First-principles data

Compound & Space group & Theory & Plasma frequency [eV] & Square root of the mean-square Fermi velocity [×10⁵ m/s] & ρλ [×10⁻¹⁶ Ω m²] & Minimum plasma energy ħω_p [eV] & Drude plasma energy (maximum over directions) [eV] & ρλ product along the best axis [×10⁻¹⁶ Ω m²] \\
\hline
Sr₂Rh₄Sn₃ intermetallic & Cmce, #64 & r2SCAN & 2.53 & 3.47 & 28.3 & 2.41 & 2.61 & 27.1 \\
plutonium telluride (PuTe₃) & Cmcm, #63 & r2SCAN+rVV10 & 5.20 & 10.1 & 21.1 & 0.49 & 6.39 & 14.0 \\
Ta₂Al₃ intermetallic & Fdd2, #43 & r2SCAN & 3.30 & 3.61 & 17.3 & 3.14 & 3.42 & 15.9 \\
Au₅Zn₆ intermetallic & Immm, #71 & r2SCAN & 7.12 & 11.1 & 11.1 & 6.82 & 7.29 & 10.6 \\